Computed values

crystal, case, functional, remark, ferroelectric switching barrier [meV per formula unit]
polar orthorhombic (Pca21) HfO2 with Gd on 12.5% of the cation sites and F on 6.25% of the anion sites, "at zero stress, one Hf28Gd4O60F4 SQS realization, spatially uniform switching, roles of polar and spacer layers exchanged", DFT (LDA), not checked against measurements; another path to the same state is lower, 153.0
"wurtzite AlN alloyed with Ca and Ti at 16.7% and 16.7% of the cation sites, respectively", "(0001) film, +1% biaxial strain, one Al32Ca8Ti8N48 SQS, lowest-barrier unconstrained switching path found, 48 f.u.", DFT-PBEsol, not checked against measurements, 45.4
"HfO2:Ce (Pca2₁, Ce on 12.5% of cation sites)", "(111) film, -2% biaxial strain, one Hf28Ce4O64 SQS, lowest-barrier unconstrained switching path found, 32 f.u.", r2SCAN+rVV10, not checked against measurements; the saddle is unconfirmed, 34.6
polar orthorhombic (Pca21) HfO2 with Al on 6.25% of the cation sites and Nb on 6.25% of the cation sites, "(001) film, -2% biaxial strain, one Hf28Al2Nb2O64 SQS, lowest-barrier unconstrained switching path found, 32 f.u.", HSE06 on r2SCAN+rVV10 geometries, not checked against measurements; the path passes a structure below both polar states, 34.3
polar orthorhombic (Pca21) HfO2 with La on 6.25% of the cation sites and compensating vacancies on 1.56% of the O sites, "Hf30La2O63 SQS (one configuration), (111) film strained biaxially by -1%, collective polarization reversal with role reversal of polar and spacer layers", HSE06 on r2SCAN+rVV10 geometries, not checked against measurements, 60.9
wurtzite Al0.67Sc0.33N with Ca on 8.33% of the cation sites and Hf on 8.33% of the cation sites, "stress-free, one quasi-random Al24Sc16Hf4Ca4N48 cell, lowest unconstrained path found for polarization reversal in 48 formula units", DFT (LDA), not checked against measurements, 13.7
wurtzite GaN with Li on 8.33% of the cation sites and Si on 16.7% of the cation sites, "stress-free, one quasi-random Ga36Si8Li4N48 cell, lowest unconstrained path found for polarization reversal in 48 formula units", DFT (LDA), not checked against measurements, 125.5
polar orthorhombic (Pca21) HfO2 with Sc on 6.25% of the cation sites and compensating vacancies on 1.56% of the O sites, "(001) film, +1% biaxial strain, one Hf30Sc2O63 SQS, lowest-barrier unconstrained switching path found, 32 f.u.", DFT-PBEsol, not checked against measurements; the path passes a structure below both polar states, 31.0